{"formula": "hexagonal Al2 Hf1 Pd4 Y1", "sg": "P-6m2", "xc": "DFT-r2SCAN", "wavelength (dip in reflectance) [nm]": 540, "reflectance (dip in reflectance) [%]": 30}
{"formula": "rhombohedral Ag1 Au1 Mg4 Pd2", "sg": "R-3m", "xc": "DFT-r2SCAN", "wavelength (dip in reflectance) [nm]": 530, "reflectance (dip in reflectance) [%]": 61}
{"formula": "rhombohedral Co3 Ni1 Ti2", "sg": "R-3m", "xc": "DFT-r2SCAN", "wavelength (dip in reflectance) [nm]": 460, "reflectance (dip in reflectance) [%]": 56}
{"formula": "orthorhombic N6 Ti4 Zr1", "sg": "Cmcm", "xc": "DFT-r2SCAN", "wavelength (dip in reflectance) [nm]": 690, "reflectance (dip in reflectance) [%]": 16}
{"formula": "tetragonal Ag2 Mg1", "sg": "I4/mmm", "xc": "DFT-r2SCAN", "wavelength (dip in reflectance) [nm]": 430, "reflectance (dip in reflectance) [%]": 46}
{"formula": "BaIr2Cu", "sg": "R3m", "xc": "DFT-r2SCAN", "wavelength (dip in reflectance) [nm]": 420, "reflectance (dip in reflectance) [%]": 43}
{"formula": "SrNi4Sb12", "sg": "Im-3", "xc": "DFT-r2SCAN", "wavelength (dip in reflectance) [nm]": 420, "reflectance (dip in reflectance) [%]": 56}
{"formula": "ScIrGa", "sg": "P-62m", "xc": "DFT-r2SCAN", "wavelength (dip in reflectance) [nm]": 580, "reflectance (dip in reflectance) [%]": 37}
{"formula": "orthorhombic Pt5 Ru1 Sc6", "sg": "Cmmm", "xc": "DFT-r2SCAN", "wavelength (dip in reflectance) [nm]": 410, "reflectance (dip in reflectance) [%]": 27}
{"formula": "orthorhombic Cu3 Sc1 Y1", "sg": "Cmcm", "xc": "DFT-r2SCAN", "wavelength (dip in reflectance) [nm]": 460, "reflectance (dip in reflectance) [%]": 38}
{"formula": "YSc5Ru4", "sg": "P4/mmm", "xc": "DFT-r2SCAN", "wavelength (dip in reflectance) [nm]": 630, "reflectance (dip in reflectance) [%]": 40}
{"formula": "Mn3Co4Al", "sg": "I4/mmm", "xc": "DFT-r2SCAN", "wavelength (dip in reflectance) [nm]": 720, "reflectance (dip in reflectance) [%]": 34}